Within SevenNet-0 (machine-learned potential), Ba₂SrZr₂HfO₉ (space group P3̄m1, no. 164) (remark: without LO-TO splitting) is found to have a top zone-centre optical mode of 778 1/cm. CsKCa2Bi2 (space group P4mm) was studied in LDA+SOC (remark: without LO-TO splitting), where its top zone-centre optical mode equals 191 1/cm. RbKNaP (space group P63mc) was studied in DFT (PBEsol) (remark: without LO-TO splitting), where its top zone-centre optical mode equals 176 1/cm. C8H4As2 (space group P21/c) was studied in rVV10 (remark: without LO-TO splitting), where its top zone-centre optical mode equals 3102 1/cm. C₄F₆ (space group R3̄m, no. 166) (+1% (0001) biaxial strain) was studied in rVV10 (remark: without LO-TO splitting), where its top zone-centre optical mode equals 2316 1/cm. Within SevenNet-l3i5 (machine-learned potential), CaMg₂Pt (space group Cmcm, no. 63) (remark: without LO-TO splitting) is found to have a top zone-centre optical mode of 237 1/cm. Within BEEF-vdW, CsClF (space group I4/mmm) (remark: without LO-TO splitting) is found to have a top zone-centre optical mode of 380 1/cm. KAgHgS₂ (space group C2/m, no. 12) was studied in SevenNet-l3i5 (machine-learned potential) (remark: without LO-TO splitting), where its top zone-centre optical mode equals 273 1/cm. HfTaCoSi2 (space group I-4m2) was studied in r2SCAN meta-GGA (remark: doubtful; without LO-TO splitting), where its top zone-centre optical mode equals 549 1/cm. PtTi₇ (space group Fm3̄m, no. 225) was studied in PET-OMAD-S (machine-learned potential) (remark: without LO-TO splitting), where its top zone-centre optical mode equals 232 1/cm. Zr₂Ga₃ (space group Cmcm, no. 63) was studied in PET-MAD-S 1.6 (machine-learned potential) (remark: without LO-TO splitting), where its top zone-centre optical mode equals 311 1/cm. CsPb₂F₅ (space group I4/mmm, no. 139) was studied in r2SCAN+rVV10 (remark: without LO-TO splitting), where its top zone-centre optical mode equals 317 1/cm. Zn₂SnPbW₂O₁₂ (space group P3̄, no. 147) was studied in PET-MAD-S 1.6 (machine-learned potential) (remark: without LO-TO splitting), where its top zone-centre optical mode equals 836 1/cm. GaBN₂ (space group R3m, no. 160) was studied in DFT (PBEsol) (remark: without LO-TO splitting), where its top zone-centre optical mode equals 1067 1/cm. Within MACE-MPA-0 (machine-learned potential), Rh6FeCuGa8 (space group I4/mmm) (remark: without LO-TO splitting) is found to have a top zone-centre optical mode of 219 1/cm. SrNi₂Sn₂ (space group I4/mmm, no. 139) was studied in DFT (PBEsol) (remark: without LO-TO splitting), where its top zone-centre optical mode equals 230 1/cm.